{"formula": "Al", "sg": "Fm3̄m", "case": "(111) cleavage with Cr replacing Al atoms at the fracture plane, chromium sheet concentration 3.63/nm², equivalent to 1 in every 4 primitive planar cells, neutral supercell, split at an interlayer distance of 2.30 Å", "xc": "RPBE on rescaled r2SCAN geometries", "remark": "not checked against measurements", "relaxed work of separation W_sep (both surfaces combined) [J m-2]": 1.643}